First-principles data

* ThCeO$_4$ (P$\bar{3}$m1, No. 164): r²SCAN+rVV10 E$_f$ -3.96 eV atom⁻¹
* Os$_2$ThP$_2$ (P4/nmm, No. 129): r²SCAN+rVV10 E$_f$ -0.89 eV atom⁻¹
* SnBeMg$_{15}$Si$_{15}$As$_{32}$ (P1, No. 1): r²SCANh E$_f$ -0.42 eV atom⁻¹
* InLa$_3$O$_6$ (Ia$\bar{3}$, No. 206): r²SCAN E$_f$ -3.13 eV atom⁻¹
* CuCsSiS$_3$ (P2$_1$/c, No. 14): r²SCAN+rVV10 E$_f$ -0.93 eV atom⁻¹
* K2PdSi5S12 (P4/mbm): r²SCAN E$_f$ -0.92 eV atom⁻¹
* Ni$_2$Tm$_2$O$_7$ (Fd$\bar{3}$m, No. 227): r²SCAN+U E$_f$ -2.30 eV atom⁻¹
* Ni$_3$MgO$_4$ (P6$_3$mc, No. 186): r²SCAN+U E$_f$ -1.57 eV atom⁻¹